Q: What does harmonic transition-state theory on RPBE//rev-vdW-DF2 give for the reaction Ru(EtCp)2* → Ru(cyclo[C(CHCH3)CHCHCHCH])(EtCp)* + H* on Ru(0001) precovered with 7.5 CO per nm² (surface cell area 1.59 nm²) (remark: any barrier to entering the layer is left out; may be too fast, as any rise to the separated fragments isn't counted)?
A: The log10 of the reaction probability per collision from the gas (300 °C, if the layer doesn't block it) is -26.1.